| Compound | Space group | System | Method | Remark | Result |
|---|---|---|---|---|---|
| cobalt silicide CoSi | P2_13 | oxygen interstitial | DFT-r2SCAN | not checked against measurements; it's magnetic in only some functionals | formation energy relative to that of O's most stable site (extreme Co-rich limit, where a native defect costs no energy) 0.77 eV; formation energy relative to that of O's most stable site (extreme Si-rich limit, where a native defect costs no energy) 1.64 eV; formation energy relative to that of O's most stable site (chemical potentials midway between their two extremes) 0.80 eV |
| subsurface H (interstitial) at stepped Mo(321) | - | H coverage 14.4 atoms/nm² (8 per cell), most weakly bound atom at its most stable site 2.15–4.3 Å below the surface, the rest staying adsorbed | rev-vdW-DF2 | - | height of H above the clean surface's top atoms -4.85 Å; distance from H to the nearest Mo 1.84 Å; distance from H to the nearest other H of the layer 5.18 Å; Bader charge of H -0.48 e |
| molecule of O2 occupying an interstice in an amorphous oxide of In and Zn in the atomic ratio 1:3 | - | cavity-adjacent position occupied in the 0 charge state by spin-triplet O2, both O atoms uncoordinated by metal, ε_F at the CBM, chemical potential taken from O2 gas | HSE06 (relaxed in HSE06) | a learned potential made the glass; not checked against measurements, and a related check on crystals missed; without dispersion; one site in one model | formation energy (charge 0) 1.36 eV; formation energy (charge -1) 1.06 eV; formation energy (charge -2) 0.66 eV |
| amorphous ZrO2 between TiN(001) electrodes with 5.2 more O per nm² | - | O atom (bonded to 2 Ti at 1.88 to 2.13 Å and 2 Zr at 2.31 to 2.68 Å; 1.8 Å into the amorphous ZrO2 from the electrode's outer plane) in a stack | r2SCAN ΔSCF | atoms' shifts narrowly missed their lab check; one small model of the interface; the oxide's binding energies are probably too high | core-level O 1s binding energy (from the Fermi level, calibrated to one measured line) 529.34 eV |